Computed values

| compound | space group | case | functional | atomic volume [Å^3/atom] |
|---|---|---|---|---|
| YGaAl4N6 (yttrium gallium aluminum nitride) | Cm, No. 8 | - | MACE-MPA-0 (machine-learned potential) | 12.0 |
| Y5Si3 | P63/mcm | - | PET-OMAD-S (machine-learned potential) | 23.9 |
| LaZn3Si2 (lanthanum zinc silicide) | P6/mmm, No. 191 | - | revTPSS | 17.4 |
| ScPb2PTe6 | Fm-3m, No. 225 | - | DFT (PBEsol) | 30.8 |
| Au3Ag3Sn2 | Pmm2 | -1.6% uniaxial strain along [010] | DFT (PBEsol) | 18.8 |
| TaNbN2 | P-6m2 | at 6 GPa | DFT (PBEsol) | 10.5 |
| Rb2SnPbI6 | P4/mmm | - | DFT (PBE) | 51.4 |
| BaYCuCoO5 | P4mm, No. 99 | - | DFT (PBEsol) | 12.0 |